{"formula": "LaHI2", "sg": "P63/mmc", "xc": "HSE06+D3", "calculated minimum direct band gap [eV]": 3.93, "volumetric mass density [g/cm3]": 5.82, "decomposition energy ΔE_d (compound minus competing phases) [meV/atom]": -68}